Within HISS+SOC, cubic WO$_{3}$ (tungsten(VI) oxide) (No. 221) (shear strain of +4.5% between the [001] and [110] directions) is found to have a calculated band gap of 2.12 eV. When WO3 (P21/c) is measured, the band gap is 2.6 eV (n-type).